DFT results

At the rSCAN level, InPt7 in Fm-3m (remark: doubtful: it includes the strain energy of another functional's geometry) shows a heat of formation of -0.22 eV atom⁻¹.
According to WC, ordered Ge0.5Si2.5N4 in F-43m has a heat of formation of -1.15 eV atom⁻¹.
According to optB88-vdW, ordered In0.6Al0.4P in R3m (remark: doubtful: it includes the strain energy of another functional's geometry) has a heat of formation of -0.39 eV atom⁻¹.
At the vdW-DF3-opt2 level, ordered NaIn0.5Al0.5Te2 in I-4 shows a heat of formation of -0.60 eV atom⁻¹.